When Rb₂Sr₂Cl₃I₃ in No. 47 is calculated with rev-vdW-DF2, the electron effective mass is 0.38 m_e.